DFT results

[SevenNet-l3i5 (machine-learned potential)] Zr2HfC3 [P3m1], under biaxial strain of +1.6% in the (0001) plane: strain-induced change in total energy = 5.353 meV atom⁻¹, average in-plane normal stress (+ tensile, − compressive) = 3.215 GPa
[PET-OMAD-S (machine-learned potential)] ordered Zn0.5Hg0.5Se0.5Te0.5 [P3m1], under biaxial strain of +1.5% in the (001) plane: strain-induced change in total energy = 3.474 meV atom⁻¹, average in-plane normal stress (+ tensile, − compressive) = 1.260 GPa
[DFT (r2SCAN)] B3 aluminum phosphide, uniaxially strained by +2% along [110], zero transverse strain: strain-induced change in total energy = 4.227 meV atom⁻¹, applied uniaxial stress (σ > 0 for tension) = 3.271 GPa
[DFT-PBEsol] Al2CuAgO4 [P-6m2], under biaxial strain of -2.4% in the (0001) plane: strain-induced change in total energy = 15.00 meV atom⁻¹, average in-plane normal stress (+ tensile, − compressive) = -9.700 GPa
[Stillinger-Weber (force field)] 4H-ZnS [P63mc], -1% uniaxial strain along [0001]: strain-induced change in total energy = 0.386 meV atom⁻¹, applied uniaxial stress (σ > 0 for tension) = -0.667 GPa
[r2SCAN+D3(BJ)] GeBiTe3 [R-3], +1.5% uniaxial strain along [1-100]: strain-induced change in total energy = 1.057 meV atom⁻¹, applied uniaxial stress (σ > 0 for tension) = 0.653 GPa
[PET-MAD-S 1.6 (machine-learned potential)] Pd2W [Immm], under biaxial strain of +3% in the (001) plane: strain-induced change in total energy = 36.81 meV atom⁻¹, average in-plane normal stress (+ tensile, − compressive) = 12.52 GPa
[DFT-PBEsol] AlB6N4P3 [R3m], +3% (0001) biaxial strain, out-of-plane dimension fixed: strain-induced change in total energy = 23.57 meV atom⁻¹, average in-plane normal stress (+ tensile, − compressive) = 13.44 GPa
[DFT-PBEsol] CoNbSi [F-43m], +3% strain applied along the [111] axis: strain-induced change in total energy = 10.72 meV atom⁻¹, applied uniaxial stress (σ > 0 for tension) = 8.081 GPa
[DFT-PBEsol] yttrium oxyselenide [P-3m1], -3% strain applied along the [11-20] axis: strain-induced change in total energy = 7.716 meV atom⁻¹, applied uniaxial stress (σ > 0 for tension) = -4.843 GPa
[DFT-PBEsol] β-tungsten trioxide [Pbcn], -1% strain applied along the [100] axis: strain-induced change in total energy = 0.169 meV atom⁻¹, applied uniaxial stress (σ > 0 for tension) = 0.681 GPa
[r2SCAN+rVV10] AlSr2O3H [I4mm], under biaxial strain of -1.5% in the (110) plane: strain-induced change in total energy = 4.838 meV atom⁻¹, average in-plane normal stress (+ tensile, − compressive) = -4.171 GPa
[rMS-RPBEl] wurtzite gallium nitride [P63mc], uniaxially strained by +2.4% along [11-20], zero transverse strain: strain-induced change in total energy = 5.783 meV atom⁻¹, applied uniaxial stress (σ > 0 for tension) = 7.805 GPa
[DFT-PBEsol] Al4In2P3As3 [P3m1], under biaxial strain of -2% in the (0001) plane: strain-induced change in total energy = 9.184 meV atom⁻¹, average in-plane normal stress (+ tensile, − compressive) = -3.244 GPa
[PET-OMat-S (machine-learned potential)] β-zinc molybdate, under biaxial strain of -1.5% in the (100) plane: strain-induced change in total energy = 3.531 meV atom⁻¹, average in-plane normal stress (+ tensile, − compressive) = -3.418 GPa
[DFT-PBEsol] InAgAt4 [I-4], under biaxial strain of -0.8% in the (001) plane: strain-induced change in total energy = 0.167 meV atom⁻¹, average in-plane normal stress (+ tensile, − compressive) = -0.093 GPa
[PET-MAD-S 1.6+D3(BJ) (machine-learned potential)] O3-type sodium cobalt oxide, under biaxial strain of -2% in the (0001) plane: strain-induced change in total energy = 9.016 meV atom⁻¹, average in-plane normal stress (+ tensile, − compressive) = -8.117 GPa
[PET-OMat-S (machine-learned potential)] Al4Ga2N5P [P3m1], under biaxial strain of +0.75% in the (11-20) plane: strain-induced change in total energy = 1.355 meV atom⁻¹, average in-plane normal stress (+ tensile, − compressive) = 2.357 GPa
[DFT (LDA)] BiSbOS2 [P4/nmm], under biaxial strain of +1.5% in the (001) plane: strain-induced change in total energy = 5.526 meV atom⁻¹, average in-plane normal stress (+ tensile, − compressive) = 2.967 GPa
[DFT (LDA)] chalcopyrite copper gallium sulfide, -1% strain applied along the [110] axis: strain-induced change in total energy = 0.644 meV atom⁻¹, applied uniaxial stress (σ > 0 for tension) = -1.129 GPa
[r2SCAN+D3(BJ)-ATM] InGaS3 [Cmc21], -2% uniaxial strain along [100]: strain-induced change in total energy = 3.000 meV atom⁻¹, applied uniaxial stress (σ > 0 for tension) = -2.175 GPa
[PET-OMAD-S (machine-learned potential)] orthorhombic MgSiN2 [Pna21], +2.25% biaxial strain in the (100) plane: strain-induced change in total energy = 11.23 meV atom⁻¹, average in-plane normal stress (+ tensile, − compressive) = 7.322 GPa
[PET-OMat-S (machine-learned potential)] KHI2 [I4/mcm], under biaxial strain of -1.5% in the (001) plane: strain-induced change in total energy = 1.402 meV atom⁻¹, average in-plane normal stress (+ tensile, − compressive) = -0.407 GPa
[DFT-PBEsol] chalcopyrite magnesium silicon phosphide, +1% strain applied along the [100] axis: strain-induced change in total energy = 0.444 meV atom⁻¹, applied uniaxial stress (σ > 0 for tension) = 0.704 GPa